Ba3Yb2O5Te [P4/mmm] was studied in DFT-r2SCAN, where its shortest Yb–O bond length equals 2.08 Å, its shortest Ba–O bond length equals 2.72 Å and its shortest Ba–Te bond length equals 3.65 Å.
orthorhombic Rb2NaCoF6 [#71] was studied in r2SCAN+U, where its shortest Co–F bond length equals 1.91 Å, its shortest Na–F bond length equals 2.27 Å and its shortest Rb–F bond length equals 2.95 Å.
Ba3Nb2O7 [I4/mmm] was studied in DFT-r2SCAN, where its shortest Nb–O bond length equals 2.05 Å and its shortest Ba–O bond length equals 2.68 Å.
TiS2 [P63mc] was studied in r2SCAN+rVV10, where its shortest Ti–S bond length equals 2.42 Å.
Within DFT-r2SCAN, alpha-cadmium(II) sulfate is found to have a shortest S–O bond length of 1.47 Å and a shortest Cd–O bond length of 2.24 Å.
Within r2SCAN+rVV10, trigonal Ba2SrS3 [#164] is found to have a shortest Sr–S bond length of 3.06 Å and a shortest Ba–S bond length of 3.17 Å.
monoclinic Ca2RhNbO6 [#14] was studied in DFT-r2SCAN, where its shortest Nb–O bond length equals 1.98 Å, its shortest Rh–O bond length equals 2.03 Å and its shortest Ca–O bond length equals 2.33 Å.
tetragonal Ba3Ru2O7 [#139] was studied in DFT-r2SCAN, where its shortest Ru–O bond length equals 1.99 Å and its shortest Ba–O bond length equals 2.72 Å.
monoclinic Cr3Se3S [#8] was studied in DFT-r2SCAN, where its shortest Cr–S bond length equals 2.40 Å and its shortest Cr–Se bond length equals 2.49 Å.
Within r2SCAN+rVV10, tetragonal Ag2AlSbTe4 [#82] is found to have a shortest Al–Te bond length of 2.63 Å, a shortest Ag–Te bond length of 2.77 Å and a shortest Sb–Te bond length of 2.98 Å.
Ag2GeO3 [Cmc21] was studied in DFT-r2SCAN, where its shortest Ge–O bond length equals 1.73 Å and its shortest Ag–O bond length equals 2.28 Å.
orthorhombic YCrWO6 [#33] was studied in r2SCAN+U, where its shortest W–O bond length equals 1.82 Å, its shortest Cr–O bond length equals 1.95 Å and its shortest Y–O bond length equals 2.29 Å.